Computed values

According to PBEsol, the band of the bend of OH bonded to two Al (mixed with the rock of CH3 bonded to Si; the 2nd highest in wavenumber of 3 such; 2 modes per cell) at the reacting site after the step O-H* + SiMe3Cl → O-SiMe3* + HCl on hydroxylated alpha-Al₂O₃ (0001) carrying 15.3 × 10¹⁴ bridging OH/cm² (1.4 nm² cell) (remark: such values missed their lab check in r2SCAN+rVV10; the product may have lower forms) has an intensity-weighted centroid of the harmonic frequencies of 830 cm-1.

According to ωB97M-V//PBE0-D3(BJ), the gas-phase reaction Bi(OtBu)3 → Bi(OH)(OtBu)2 + Me2C=CH2 (remark: not checked against measurements) has a reaction enthalpy change, ΔH_rxn (298 K) of 60.6 kJ mol⁻¹, a free energy change ΔG for the reaction at 298 K, 1 bar of 3 kJ mol⁻¹, a free energy change ΔG for the reaction at 500 K, 1 bar of -38 kJ mol⁻¹ and a free energy change ΔG for the reaction at 700 K, 1 bar of -80 kJ mol⁻¹.

According to ωB97M-V//PBE0-D3(BJ), the gas-phase reaction Sb(NEt2)3 → Sb(NHEt)(NEt2)2 + C2H4 (remark: not checked against measurements) has a ΔH^‡(298 K), single step of 260.9 kJ mol⁻¹, an activation Gibbs energy ΔG‡ at 298 K and 1 bar for a single step of 262 kJ mol⁻¹, an activation Gibbs energy ΔG‡ at 500 K and 1 bar for a single step of 262 kJ mol⁻¹ and an activation Gibbs energy ΔG‡ at 700 K and 1 bar for a single step of 262 kJ mol⁻¹.

According to transition-state theory on optB88-vdW//r2SCAN+rVV10, tetrakis(dimethylamido)hafnium adsorbed on a full inhibitor layer of butylamine (bound by BuNH2 → C4H10N* + ½ H2; 2.5 per nm²), less one molecule per cell, on bare ruthenium(0001) (1.57 nm² cell, gas at 10 Pa) (remark: not checked against measurements; with estimated vibrations) has a lg θeq for molecular adsorption at 250 °C, with no reactions considered of -3.8.

According to ωB97M-V/C-PCM//B3LYP-D4, aqueous-phase Si–Cl bond breaking by F⁻ attack on a SiH(SiH₃)₂–Cl cluster representing silicon after halogen etching (3 further explicit waters, etchant at 1 mol/L, associative path) (remark: this method missed its lab check) has a ΔGRC relative to isolated reactants (T = 25 °C) of 37.3 kJ mol⁻¹, a G(adduct intermediate) − G(separated reactants) at 25 °C of -41.7 kJ mol⁻¹ and a ΔG of the product complex vs. separated reactants (25 °C) of -43.7 kJ mol⁻¹.

According to transition-state theory on optB88-vdW//r2SCAN+rVV10, the reaction O-H* + Mo(cht)(CO)3 → O-Mo(CO)3(cht·H)* (Mo(cht)(CO)3 = tricarbonyl(cycloheptatriene)molybdenum) on TiN(111) ending in a complete oxygen layer at the would-be nitrogen sites, with every third O atom bonded to H (0.93 nm² cell, gas at 10 Pa) (remark: r2SCAN+rVV10 missed its lab check on sticking probabilities; a higher saddle may lie on the way; a lower path may exist; a structure isn't fully relaxed; crowded by its periodic images; the product can fall back, so it assumes a further step that takes 1 s; with estimated vibrations) has a base-10 logarithm of the per-site net rate in s⁻¹ at 150 °C, assuming no competing reactions of -4.5, a base-10 logarithm of the per-site net rate in s⁻¹ at 250 °C, assuming no competing reactions of -6.3, a base-10 logarithm of the per-site net rate in s⁻¹ at 350 °C, assuming no competing reactions of -7.6 and a base-10 logarithm of the per-site net rate in s⁻¹ at 450 °C, assuming no competing reactions of -8.5.

At the rev-vdW-DF2 level, the reaction Ir(acac)3(g) + 9/2 CH3OH(g) → Ir(s) + 6 CH3CHO(g) + 3/2 C2H4(g) + 9/2 HCHO(g) (acac: acetylacetonate) (remark: this method missed its lab check, putting depositions too far uphill) shows an electronic reaction energy ΔEr of 6.78 eV, a free energy of reaction, ΔGr, at 200 °C and a partial pressure of 1 bar for each gas of 0.41 eV, a free energy of reaction, ΔGr, at 300 °C and a partial pressure of 1 bar for each gas of -0.71 eV and a free energy of reaction, ΔGr, at 400 °C and a partial pressure of 1 bar for each gas of -1.82 eV.

At the RPBE//rev-vdW-DF2 level, CCNC(ads) on CoAl(110) with Al/Co termination (remark: the same calculation in rev-vdW-DF2 missed its lab check) shows an E_f [CH₄(g)/NH₃(g)/H₂(g) reference] of 6.71 eV.

According to rev-vdW-DF2, the band of the P-P stretch of PH2 bonded to P (mixed with the motion of the slab's own bonds; one mode per cell) at the reacting site after the step PH3(g) + H* → PH2* + H2(g) (at a surface P atom; with one H on each dimer) on H-covered In0.5Ga0.5P(001)-2×2 (1.3 nm² cell) (remark: not checked against measurements; the product may have lower forms) has an IR intensity per cell with the field normal to the surface of 0.0 km/mol.

According to ωB97M-V/C-PCM//B3LYP-D4, Si–Si bond scission by NH₂O⁻ in water for the silicon model cluster SiH₂(SiH₃)–SiH₃ (3 further explicit waters, etchant at 1 mol/L, associative path) (remark: this method missed its lab check) has a ΔGRC relative to isolated reactants (T = 25 °C) of 21.1 kJ mol⁻¹, a Gibbs free energy change at 25 °C from the separated reactants to transition state 1 (Si-O bond-forming step) of 22.5 kJ mol⁻¹, a Gibbs free energy at 25 °C of adduct intermediate Int1 referenced to the infinitely separated reactants of 4.8 kJ mol⁻¹, a ΔG(TS2, Si–Si cleavage) vs. separated reactants at 25 °C of 34.5 kJ mol⁻¹, a relative Gibbs energy ΔG of INT2 (bond cleaved, incoming group bound to the central atom, 25 °C, separated reactants as zero) of 29.1 kJ mol⁻¹ and a Gibbs free energy change at 25 °C from the isolated reactants to the third transition state (transfer of hydrogen) of 55.1 kJ mol⁻¹.

At the DD-PBE0 on HSE06 geometries level, the N-H pair (N_O–Hᵢ) in bixbyite In₂O₃ (charge +1, spin 1/2, about C1 symmetry, nucleus: O with 4 In at 2.12 to 2.23 Å, 2.89 Å from the atom with the most spin) (remark: this charge is never the stable one) shows a ¹⁷O Fermi contact term of -8.14 MHz, an electron–nuclear dipolar coupling constant T for ¹⁷O (A∥ = A_iso + 2T) of -7.49 MHz and a Voronoi spin population of the atom of 0.039 electrons.

According to transition-state theory on optB88-vdW//r2SCAN+rVV10, tricarbonyl(cycloheptatriene)molybdenum adsorbed on a full inhibitor layer of (dimethylamino)trimethylsilane (bound by SiMe3(NMe2) → SiC5H14N* + ½ H2; 2.0 per nm²), less one molecule per cell, on bare tungsten(110) (1.48 nm² cell) (remark: not checked against measurements; the adsorbed molecule has taken so much charge that it has all but reacted; with estimated vibrations) has an Arrhenius activation energy of molecular desorption at 250 °C of 5.34 eV, a log10[k_des,mol (s⁻¹)] at 150 °C of -41.9, a log10[k_des,mol (s⁻¹)] at 250 °C of -29.8 and a log10[k_des,mol (s⁻¹)] at 350 °C of -21.5.

At the r2SCAN+rVV10//rev-vdW-DF2 level, MoCp(CO)2 adsorbed on Mo(110) precovered with 11.4 O per nm² (1.75 nm² cell) (remark: the same calculation in rev-vdW-DF2 missed its lab check on clean surfaces; the layer has a lower arrangement that the search missed) shows an E_f (vs. Mo(s), CH₄(g), H₂O(g), H₂(g)) of 7.44 eV and an adsorption energy penalty vs. the clean surface (positive = weaker binding) of 1.75 eV.

According to PBEsol ΔSCF on r2SCAN+rVV10 geometries, a Cl atom (bonded to 2 Ga of the surface) of the adsorbed product of the step HfCl4 → HfCl3* + Cl* on pristine (010) facet of β-phase Ga₂O₃ (coverage 0.73 per nm²) (remark: not checked against measurements; the surface is metastable, as it has a lower form; the product may have lower forms) has a Cl 2p3/2 CLS vs. Hf-bonded Cl in gas-phase HfCl₄ of -0.78 eV.

According to LAK on r2SCAN+rVV10 geometries, 2H-MoSe₂ (P63/mmc) substitutionally doped with bromine to 5.0×10²⁰ cm⁻³ (1.56% of the selenium sites) (bulk layered crystal, periodic array of neutral dopants, at the undoped r2SCAN+rVV10 lattice, no spin-orbit coupling) (remark: not checked against measurements) has a calculated Eg (undoped host) of 1.063 eV.

At the r2SCAN+rVV10 level, a freestanding ZrO₂ membrane with (010) faces and 6 cation layers, derived from the polar oIII polymorph (Pca2_1) (polar axis c, at -1.5% biaxial strain, bare) (remark: not checked against measurements; the k-mesh can miss a band edge) shows a depth of the bulk conduction band minimum below the mean vacuum level of the two faces of 3.06 eV.

At the r2SCAN+rVV10 level, single Re adatom on a free-standing pristine 1T-ZrS₂ monolayer (remark: not checked against measurements) shows a penetration barrier through the sheet from the landing site of 1.77 eV.

At the transition-state theory on r2SCAN+rVV10 level, one adsorbed W atom on an Cu(111) substrate (remark: this method missed its lab check on barriers; only a scale, as the barrier is under 3 kT) shows an adatom hop rate per path along the easy diffusion direction at 25 °C of 6.1e+11 s⁻¹, an adatom hop rate per path along the easy diffusion direction at 100 °C of 6.9e+11 s⁻¹, an adatom hop rate per path along the easy diffusion direction at 250 °C of 8e+11 s⁻¹ and an adatom hop rate per path along the easy diffusion direction at 400 °C of 8.7e+11 s⁻¹.

According to RPBE//rev-vdW-DF2, MoF₄/MoSi₂(101̄1) (hexagonal phase, Si termination) (remark: the same calculation in rev-vdW-DF2 missed its lab check on binding energies; the surface itself rearranges) has a Gibbs adsorption energy within the harmonic approximation at 200 °C and 10 Pa of 0.40 eV, a Gibbs adsorption energy within the harmonic approximation at 300 °C and 10 Pa of 0.71 eV and a Gibbs adsorption energy within the harmonic approximation at 400 °C and 10 Pa of 1.02 eV.

According to r2SCAN, an In atom (neighbours O at 2.07, 2.08, 2.11 and 2.21 Å; nearest metal In at 2.99 Å; 2.19 Å from the defect) at an O vacancy holding one H (charge 0; as H on metal; the missing O was bonded to 2 In and 1 Zn; nearest metals In at 1.8 Å, Zn at 2.0 Å, In at 2.2 Å, In at 3.5 Å and Ga at 3.5 Å) in amorphous phase of In-Ga-Zn-O with 4:2:3 cation stoichiometry (remark: not checked against measurements; a learned potential made the glass; it may ionize in a larger cell; this method's Ga and In couplings were 30 to 70% too small in two measured radicals; the isotropic part lacks core polarization; this form is never the stable one in HSE06) has a ¹¹⁵In isotropic hyperfine coupling constant of 1288 MHz, a principal hyperfine parameter Aii of ¹¹⁵In (smallest in magnitude) of 1249 MHz, a ¹¹⁵In hyperfine coupling tensor principal component (intermediate in magnitude) of 1251 MHz and a principal ¹¹⁵In hyperfine coupling constant of greatest magnitude of 1364 MHz.

At the r2SCAN-D4//ωB97X-D3(BJ) level, the gas-phase dissociative electron attachment e⁻ + Cu(thd) → Cu⁻ + thd (thd: 2,2,6,6-tetramethyl-3,5-heptanedionato) (remark: not checked against measurements) shows a minimum energy thermochemically required for the reaction at 0 K of 2.26 eV.

According to r2SCAN+rVV10, a free-standing (101)-cut membrane of rutile-structured SnO₂ (P42/mnm) comprising 6 cationic layers (at +2% biaxial strain, bare) (remark: not checked against measurements) has an average bond length of 2-fold coordinated surface O of 2.00 Å, an avg. Bader charge of surface O (CN = 2) of -1.19 e, an average bond length of 3-fold coordinated surface O of 2.15 Å and an avg. Bader charge of surface O (CN = 3) of -1.25 e.

According to a collision-limit estimate on PBE0-D3(BJ), the gas-phase reaction AuCl(PF3) → AuCl + PF3 (remark: not checked against measurements) has an upper limit of log10 k∞ (k∞ in s⁻¹) at 200 °C of -7.1, an upper limit of log10 k∞ (k∞ in s⁻¹) at 300 °C of -2.7 and an upper limit of log10 k∞ (k∞ in s⁻¹) at 400 °C of 0.4.

At the ωB97M-V/SMD//B3LYP-D4 level, NH₃-assisted hydrolysis of the In–O bond in the In₂O₃ cluster model In(OH)₂(H₂O)-OIn(OH)₂(H₂O) in aqueous solution (3 further explicit waters, etchant at 1 mol/L, hydrolysis) (remark: this method missed its lab check; includes the metal's uptake of water; the metal may hold too few waters; forms with a further bridge, which can be much lower, were left out) shows a ΔEel(separated reactants → reactant complex) of -124.5 kJ mol⁻¹, an electronic activation energy ΔE‡ for breaking the In–O bond, referenced to infinitely separated reactants of -84.3 kJ mol⁻¹ and a ΔE_elec of the product complex vs. separated reactants of -95.8 kJ mol⁻¹.